Computed values

| crystal | system | method | remark | result |
|---|---|---|---|---|
| COH* → OH* + C* on Co/Si-terminated CoSi(100) | - | harmonic transition-state theory on rev-vdW-DF2 | this method missed its lab check on barriers | log10 of the forward rate constant in s⁻¹ (200 °C) 2.7; log10 of the forward rate constant in s⁻¹ (300 °C) 4.4; log10 of the forward rate constant in s⁻¹ (400 °C) 5.6 |
| SiH₂F₂* → SiH₂F* + F* on Mo(111) | - | harmonic transition-state theory on r2SCAN+rVV10//rev-vdW-DF2 | the same calculation in rev-vdW-DF2 missed its lab check on barriers; it probably has a faster way to split | log10 of the forward rate constant in s⁻¹ (200 °C) 10.6; log10 of the forward rate constant in s⁻¹ (300 °C) 11.0; log10 of the forward rate constant in s⁻¹ (400 °C) 11.3; log10 of the backward rate constant in s⁻¹ (300 °C, per site at unit coverages) 0.2; log10 of the reaction probability per collision from the gas (300 °C) 0.0 |
| CH₃C(C)CH₂* → CH₃C(C)CH* + H* on Ru(101̄1) | - | harmonic transition-state theory on rev-vdW-DF2 | this method missed its lab check on barriers | log10 of the forward rate constant in s⁻¹ (200 °C) 11.2; log10 of the forward rate constant in s⁻¹ (300 °C) 11.6; log10 of the forward rate constant in s⁻¹ (400 °C) 11.9; log10 of the backward rate constant in s⁻¹ (300 °C, per site at unit coverages) 6.0 |
| Al(CH₃)₂Cl* fragmentation step giving Al(CH₃)Cl* + CH₃* on a θ-CuAl₂(001) slab terminated by Al | - | harmonic transition-state theory on r2SCAN+rVV10//rev-vdW-DF2 | the same calculation in rev-vdW-DF2 missed its lab check on barriers | log10 of the forward rate constant in s⁻¹ (200 °C) 8.6; log10 of the forward rate constant in s⁻¹ (300 °C) 9.2; log10 of the forward rate constant in s⁻¹ (400 °C) 9.6; log10 of the backward rate constant in s⁻¹ (300 °C, per site at unit coverages) 9.2; log10 of the reaction probability per collision from the gas (300 °C) 0.0 |
| splitting of chemisorbed SiClN(CH₃)₂ into adsorbed SiN(CH₃)₂ and a chlorine adatom on Si-terminated MoSi₂(112) with the tetragonal structure | - | harmonic transition-state theory on r2SCAN+rVV10//rev-vdW-DF2 | the same calculation in rev-vdW-DF2 missed its lab check on barriers | log10 of the forward rate constant in s⁻¹ (200 °C) 6.9; log10 of the forward rate constant in s⁻¹ (300 °C) 8.0; log10 of the forward rate constant in s⁻¹ (400 °C) 8.7; log10 of the backward rate constant in s⁻¹ (300 °C, per site at unit coverages) 7.5 |
| the reaction Al(N(CH3)2)Cl2* → Al(N(CH3)2)Cl* + Cl* on Al-terminated Al3Ti(110) | - | harmonic transition-state theory on optB88-vdW//rev-vdW-DF2 | the same calculation in rev-vdW-DF2 missed its lab check on barriers | log10 of the forward rate constant in s⁻¹ (200 °C) 10.1; log10 of the forward rate constant in s⁻¹ (300 °C) 10.6; log10 of the forward rate constant in s⁻¹ (400 °C) 11.0; log10 of the backward rate constant in s⁻¹ (300 °C, per site at unit coverages) 12.1; log10 of the reaction probability per collision from the gas (300 °C) 0.0 |
| surface dissociation step CH₂NH* + * → CHNH* + H* on N/Ti-terminated TiN(100) | - | harmonic transition-state theory on r2SCAN+rVV10//rev-vdW-DF2 | the same calculation in rev-vdW-DF2 missed its lab check on barriers | log10 of the forward rate constant in s⁻¹ (200 °C) 0.7; log10 of the forward rate constant in s⁻¹ (300 °C) 2.5; log10 of the forward rate constant in s⁻¹ (400 °C) 3.8; log10 of the backward rate constant in s⁻¹ (300 °C, per site at unit coverages) 6.3; log10 of the reaction probability per collision from the gas (300 °C) -4.4 |
| surface dissociation step AlH(CH₃)₂Cl* + * → Al(CH₃)₂Cl* + H* on Al/Ir-terminated IrAl(110) | - | harmonic transition-state theory on RPBE//rev-vdW-DF2 | a bond is so stretched that an adsorbate may be little more than its pieces | log10 of the forward rate constant in s⁻¹ (200 °C) 12.4; log10 of the forward rate constant in s⁻¹ (300 °C) 12.6; log10 of the forward rate constant in s⁻¹ (400 °C) 12.7 |
| CH₃CH* fragmentation step giving CH₃* + CH* on an Ir(111) slab | - | harmonic transition-state theory on rev-vdW-DF2 | this method missed its lab check on barriers | log10 of the forward rate constant in s⁻¹ (200 °C) 3.8; log10 of the forward rate constant in s⁻¹ (300 °C) 5.4; log10 of the forward rate constant in s⁻¹ (400 °C) 6.6; log10 of the backward rate constant in s⁻¹ (300 °C, per site at unit coverages) 0.2 |
| the reaction Rh(Cp)* + H* → Rh* + CpH* on Rh(211) | - | harmonic transition-state theory on RPBE//rev-vdW-DF2 | only an estimate, as no saddle converged | log10 of the forward rate constant in s⁻¹ (200 °C, per site at unit coverages) 3.9; log10 of the forward rate constant in s⁻¹ (300 °C, per site at unit coverages) 5.4; log10 of the forward rate constant in s⁻¹ (400 °C, per site at unit coverages) 6.5; log10 of the backward rate constant in s⁻¹ (300 °C, per site at unit coverages) 9.2 |
| loss of one H atom from adsorbed SiH₃N(CH₃)₂ to the surface, forming SiH₂N(CH₃)₂* and H*, on Si-terminated TiSi₂ (C54) (111) | - | harmonic transition-state theory on optB88-vdW//rev-vdW-DF2 | the same calculation in rev-vdW-DF2 missed its lab check on barriers | log10 of the forward rate constant in s⁻¹ (200 °C) 12.8; log10 of the forward rate constant in s⁻¹ (300 °C) 12.8; log10 of the forward rate constant in s⁻¹ (400 °C) 12.9; log10 of the backward rate constant in s⁻¹ (300 °C, per site at unit coverages) 8.6; log10 of the reaction probability per collision from the gas (300 °C) 0.0 |
| transfer of one N(CH₃)₂ group from adsorbed Al(N(CH₃)₂)2(acac) to the Al/Sc-terminated Al₃Sc(111) surface to leave adsorbed Al(N(CH₃)₂)(acac) | acac: acetylacetonate | harmonic transition-state theory on RPBE//rev-vdW-DF2 | the reactant is unbound in this method, so this means little | log10 of the forward rate constant in s⁻¹ (200 °C) 9.4; log10 of the forward rate constant in s⁻¹ (300 °C) 10.1; log10 of the forward rate constant in s⁻¹ (400 °C) 10.6 |
| CH₃C(CH₂)CH₃* → CH₃C(CH)CH₃* + H* on Cu(111) | - | harmonic transition-state theory on RPBE//rev-vdW-DF2 | the reactant is unbound in this method, so this means little | log10 of the forward rate constant in s⁻¹ (200 °C) -3.6; log10 of the forward rate constant in s⁻¹ (300 °C) -0.7; log10 of the forward rate constant in s⁻¹ (400 °C) 1.3 |
| reaction Al(C2H5)3* → Al(C2H5)2* + C2H5* on Al/Ni-terminated NiAl(110) precovered with 3.0 (Cp) per nm² | cell cross-section 1.64 nm^2 | harmonic transition-state theory on rev-vdW-DF2 | this method missed its lab check on clean surfaces' barriers; may be too fast, as any rise to the separated fragments isn't counted | log10 of the forward rate constant in s⁻¹ (200 °C) -5.1; log10 of the forward rate constant in s⁻¹ (300 °C) -2.4; log10 of the forward rate constant in s⁻¹ (400 °C) -0.5; log10 of the reaction probability per collision from the gas (300 °C, if the layer doesn't block it) -12.8 |
| the reaction MoCp2(NH)* → MoCp2* + NH* on Mo/N-terminated β-Mo2N(001) | - | harmonic transition-state theory on r2SCAN+rVV10//rev-vdW-DF2 | the same calculation in rev-vdW-DF2 missed its lab check on barriers; the program warned about an electronic state; the barrier may be far too high, as the path may not begin at the reactant's lowest pose | log10 of the forward rate constant in s⁻¹ (200 °C) 5.4; log10 of the forward rate constant in s⁻¹ (300 °C) 6.7; log10 of the forward rate constant in s⁻¹ (400 °C) 7.7 |
| surface decomposition of SiI₂* to SiI* + I* on the Si termination of NbSi₂(101̄2) | - | harmonic transition-state theory on rev-vdW-DF2 | this method missed its lab check on barriers; the surface itself rearranges | log10 of the forward rate constant in s⁻¹ (200 °C) 11.8; log10 of the forward rate constant in s⁻¹ (300 °C) 11.9; log10 of the forward rate constant in s⁻¹ (400 °C) 12.0 |
| surface dissociation step CH₃CH₂CH₂CH₃* + * → CH₃CH₂CH₂CH₂* + H* on Al/Rh-terminated RhAl(110) | - | harmonic transition-state theory on RPBE//rev-vdW-DF2 | the reactant is unbound in this method, so this means little | log10 of the forward rate constant in s⁻¹ (200 °C) 2.8; log10 of the forward rate constant in s⁻¹ (300 °C) 4.4; log10 of the forward rate constant in s⁻¹ (400 °C) 5.6 |
| the reaction TaBr5* + SiH3* → TaBr4* + SiH3Br* on Si-terminated TaSi2(10-12) | - | harmonic transition-state theory on r2SCAN+rVV10//rev-vdW-DF2 | the same calculation in rev-vdW-DF2 missed its lab check on barriers; a lower path, on which other bonds change too, may exist; the barrier may be far too high, as the path may not begin at the reactant's lowest pose; only an estimate, as no saddle converged | log10 of the forward rate constant in s⁻¹ (200 °C, per site at unit coverages) -3.4; log10 of the forward rate constant in s⁻¹ (300 °C, per site at unit coverages) -0.5; log10 of the forward rate constant in s⁻¹ (400 °C, per site at unit coverages) 1.5; log10 of the backward rate constant in s⁻¹ (300 °C, per site at unit coverages) 1.7 |
| elementary step AlCl₂* → AlCl* + Cl* on the Al-terminated (110) surface of γ-TiAl | - | harmonic transition-state theory on r2SCAN+rVV10//rev-vdW-DF2 | the same calculation in rev-vdW-DF2 missed its lab check on barriers; the slab's lower magnetic state isn't used | log10 of the forward rate constant in s⁻¹ (200 °C) 8.8; log10 of the forward rate constant in s⁻¹ (300 °C) 9.5; log10 of the forward rate constant in s⁻¹ (400 °C) 10.0; log10 of the backward rate constant in s⁻¹ (300 °C, per site at unit coverages) 11.5 |
| decomposition of the CoF adsorbate to Co and F adatoms on cobalt (0001) | - | harmonic transition-state theory on r2SCAN+rVV10//rev-vdW-DF2 | the same calculation in rev-vdW-DF2 missed its lab check on barriers | log10 of the forward rate constant in s⁻¹ (200 °C) 6.8; log10 of the forward rate constant in s⁻¹ (300 °C) 7.7; log10 of the forward rate constant in s⁻¹ (400 °C) 8.4; log10 of the backward rate constant in s⁻¹ (300 °C, per site at unit coverages) 9.9 |
| the reaction CH3NH* → CH3* + NH* on Si-terminated tetragonal WSi2(112) | - | harmonic transition-state theory on r2SCAN+rVV10//rev-vdW-DF2 | the same calculation in rev-vdW-DF2 missed its lab check on barriers; the surface itself rearranges | log10 of the forward rate constant in s⁻¹ (200 °C) -13.0; log10 of the forward rate constant in s⁻¹ (300 °C) -8.5; log10 of the forward rate constant in s⁻¹ (400 °C) -5.4; log10 of the backward rate constant in s⁻¹ (300 °C, per site at unit coverages) -15.9 |
| reaction W(N(CH3)2)* → W(CH3NCH2)* + H* on W(110) | - | harmonic transition-state theory on r2SCAN+rVV10//rev-vdW-DF2 | the same calculation in rev-vdW-DF2 missed its lab check on barriers | log10 of the forward rate constant in s⁻¹ (200 °C) 7.4; log10 of the forward rate constant in s⁻¹ (300 °C) 8.5; log10 of the forward rate constant in s⁻¹ (400 °C) 9.2; log10 of the backward rate constant in s⁻¹ (300 °C, per site at unit coverages) -0.8 |
| CH₃CHOH* → CH₂CHOH* + H* on Ni(111) | - | harmonic transition-state theory on r2SCAN+rVV10//rev-vdW-DF2 | the same calculation in rev-vdW-DF2 missed its lab check on barriers | log10 of the forward rate constant in s⁻¹ (200 °C) 9.3; log10 of the forward rate constant in s⁻¹ (300 °C) 10.0; log10 of the forward rate constant in s⁻¹ (400 °C) 10.4; log10 of the backward rate constant in s⁻¹ (300 °C, per site at unit coverages) 6.3 |
| TaH₂* dissociation to TaH* + H* over ε-TaN(101̄1) with N termination | - | harmonic transition-state theory on r2SCAN+rVV10//rev-vdW-DF2 | the same calculation in rev-vdW-DF2 missed its lab check on barriers; no saddle, as the path falls straight to the products | log10 of the forward rate constant in s⁻¹ (200 °C) 7.2; log10 of the forward rate constant in s⁻¹ (300 °C) 8.1; log10 of the forward rate constant in s⁻¹ (400 °C) 8.8; log10 of the backward rate constant in s⁻¹ (300 °C, per site at unit coverages) 8.8 |